First-principles data

DFT-LDA gives GaBAs2 (R3m) a calculated electronic band gap of 0.24 eV.
DFT (PBEsol) gives an atomically thin sheet of boron nitride (BN) (P-6m2) (2L) an electron effective mass m* of 0.50 mₑ.
DFT (PBEsol) gives Pd3B (Pnma) a density of states within about 0.4 eV of the Fermi energy of 0.398 states/eV per atom.
SevenNet-0 (machine-learned potential) predicts that the (001) facet of B20 RuGe (P213) (film thickness 4.8 Å) has a surface energy of 1.01 J m⁻².
DFT (PBE) gives cupric oxide (CuO) (P42/mmc) a ΔH_f of -0.57 eV atom⁻¹. Experimentally, CuO (tenorite, C2/c) has a formation enthalpy of -157.3 kJ/mol, or -0.8152 eV/atom (298 K).
PW91 predicts that Ge5Si (Imm2) (remark: doubtful: it includes the strain energy of another functional's geometry) has a ΔH_f of 0.03 eV atom⁻¹.
DFT (PBE) predicts that a V(H)^0 center (site 3 of 3) in Ba2H6CoO6 (P21/c) (30-atom supercell) has a calculated widest band gap in the vicinity of the Fermi level of 0.627 eV and a calculated energy gap between occupied and unoccupied states of 0.145 eV.
EAM (force field) gives the (11-20) surface of NiFe (P-6m2) (4.9 Å film) a surface energy of 1.82 J m⁻².